When the (010) surface of LaInO3 (P21/m) (8.2 Å film) is calculated with HSE06, the ⟨dNN⟩ is 2.115 angstrom, the film thickness t from the outermost nuclear positions is 6.281 angstrom and the minimum distance between any two atoms is 2.014 angstrom.
We ran HSE06 on the (11-20) surface of Zr4InGeN2 (P-6m2) (6.5 Å film) and found that its mean density of states in a window of roughly ±0.2 eV centred on EF is 0.419 states/eV per atom.
We ran RPA@r2SCAN on CsRbH2Cl4 (I422) and found that its formation energy per atom is -1.41 eV atom⁻¹.
When the (010) surface of BaCuBiTe3 (P21/m) (4.4 Å film) is calculated with HSE06, the E_vac − E_CBM is 3.05 eV.